Simulation summary

AlNbN2 (R-3m) / PBEsol / V/N: 9.4 Å3/atom
HfTiO4 (I-4m2) / PET-OMat-S (machine-learned potential) / V/N: 12.9 Å3/atom
AuCdSb (F-43m) / LDA / V/N: 23.1 Å3/atom
Ag2CuSn (P2_1/m) / MACE-MPA-0 (machine-learned potential) / V/N: 17.8 Å3/atom